DFT results

Calculations on WMn₄Al (space group F-43m) with GGA-PBEsol yield a cell length a of 6.573 Å, a crystal density of 10.07 g/cc and an average nearest-neighbor distance of 2.442 Å.
Calculations on hexagonal LiO (space group P63/mmc) (+1.5% uniaxial strain along [1-100]) with MACE-MPA-0 (machine-learned potential) yield a total energy per atom referenced to zero strain of 0.821 meV atom⁻¹ and an applied uniaxial stress (σ > 0 for tension) of 2.026 GPa.